Computed values

Compound & Case & Method & Average Mo–Mo bond distance to the substrate before the kick [angstrom] & ⟨d(H-Mo)⟩ to the surface before the kick [angstrom] & d(Mo-H) within the group, prior to the kick [angstrom] & Total Bader charge of the group before recoil [e] & Bader partial charge on the recoil molybdenum atom before it is kicked [e] & Average QTAIM charge of the Mo atoms directly bonded to it before the impulse [e] \\
\hline
pristine Mo(110) after an uptake of 1.2 H atoms nm⁻² & recoil ejection of MoH from the surface, kick along the outward normal to the group MoH as a whole with ligands that it shared with its neighbours, which has 10 Mo-Mo and 2 H-Mo bonds to the surface and whose Mo lies 1.11 Å below the highest atom, 0.84 nm² cell at 0 K & r2SCAN meta-GGA & 2.87 & 1.99 & 2.04 & -0.37 & 0.07 & 0.02 \\